DFT results

crystal; case; theory; remark; result
SiO2/Si3N4 stack; "added As atom (bonded to 1 O at 1.80 Å and 2 N at 1.81 to 2.04 Å; 0.4 Å into the amorphous Si3N4 from the interface) at a Si dangling bond (backed by two N and one O) with As in place of the Si (charge 0; 0.4 Å into the amorphous Si3N4 from the interface) in a stack"; HSE06 ΔSCF; "atoms' shifts narrowly missed their lab check; one small model of the interface"; difference of the As 3d binding energy from that of gaseous AsH3 (the solid's counted from the valence band maximum of amorphous Si3N4, and the gas's from the vacuum level) -6.50 eV
one Se atom on free-standing monolayer 1H-MoS2 with O in place of one S of the upper face; -; r2SCAN+rVV10; barely checked against measurements; "binding energy (at its deepest site, against the free atom, positive if bound) 1.49 eV; energy relative to an adatom on the pristine sheet (at its deepest site) 0.01 eV"
Cl elimination from adsorbed AlCl3 to adsorbed AlCl2 on Al-terminated RuAl(100) already carrying 5.6 Cl/nm²; cell cross-section 1.07 nm^2; r2SCAN+rVV10//rev-vdW-DF2; "the same calculation in rev-vdW-DF2 missed its lab check on clean surfaces' barriers; the saddle has no imaginary mode on a rigid slab; the search may have missed a lower arrangement of the layer; the clean surface's value is doubtful"; energy of the transition state less that on the clean surface, both relative to the gas 0.35 eV
amorphous gallium zinc oxide with an atomic Ga:Zn ratio of 5:1; "O atom (bonded to 3 Ga; 3.83 Å from the defect) at interstitial H (charge +1; as a hydroxyl; nearest metals Ga at 2.3 Å, Zn at 2.4 Å, Zn at 2.8 Å, Ga at 3.0 Å and Ga at 3.3 Å)"; r²SCAN; "not checked against measurements; a learned potential made the glass; without the cell's charged background, about 0.2 eV higher per unit of positive charge; with the core hole its sign may differ"; "initial-state O 1s binding-energy shift (relative to its element's mean in the defect-free film) 0.12 eV; initial-state O 1s binding-energy shift (relative to the same atom without the defect) 0.06 eV"
hydroxylated m-HfO2 (001) bearing 7.6 bridge-bonded OH groups per nm²; one impact of a neutral 25 eV Ar atom, incident along the normal, aimed at a point 0.1 Å from the highest Hf atom, on a line that passes 1.83 Å from O at the top and 1.78 Å from O 0.3 Å below the top, slab at 0 K, depths below the host's highest atom, negative above it; r2SCAN molecular dynamics; one trajectory, not a mean; "kinetic energy of the slab (at 1.2 fs) 0.00 eV; kinetic energy of the slab (at 7.1 fs) 0.00 eV; kinetic energy of the slab (at 13 fs) 0.00 eV; kinetic energy of the slab (at 18.9 fs) 0.08 eV; kinetic energy of the slab (at 26.3 fs) 1.03 eV; kinetic energy of the slab (at 30.5 fs) 3.40 eV"
the reaction SiH2SiH2* → 2 SiH2* on Ni-terminated δ-Ni2Si(100) (axes b < a < c) precovered with 2.9 PF3 per nm²; 1.05 nm² cell; rev-vdW-DF2; "this method missed its lab check on clean surfaces' barriers; the layer rearranges into a higher form than its reference, and a lower one may exist; an earlier saddle may be higher"; "activation barrier from the adsorbed reactant 0.96 eV; reverse activation barrier from the separately adsorbed products 0.78 eV; energy of the transition state less that on the clean surface, both relative to the gas 0.70 eV"
amorphous mixed oxide of indium, gallium and zinc in the atomic proportions 10:1:1; "In atom (neighbours O at 2.11, 2.14, 2.15, 2.25 and 2.31 Å; H at 1.87 Å; nearest metal In at 2.95 Å; 1.87 Å from the defect) at interstitial H (charge -1; as H on metal; nearest metals In at 1.9 Å, In at 2.2 Å, Ga at 2.9 Å, Zn at 2.9 Å and In at 3.1 Å)"; HSE06 ΔSCF on r2SCAN geometries; "not checked against measurements; a learned potential made the glass; usually not the lowest form at this charge; without the cell's charged background, about 0.2 eV higher per unit of positive charge"; core-level In 3d binding-energy shift (relative to its element's mean in the defect-free film) 0.01 eV
single Pd-for-Pt substitution 1.0 Å under the terminating Si plane of PtSi(011); axis convention b < a < c; rev-vdW-DF2; this method missed its lab check on pure metals; "substitution energy (Pd taken from solid Pd, Pt returned to solid Pt) 0.23 eV; segregation energy (from the like site 4.0 Å deep, negative if this site is favored) 0.08 eV"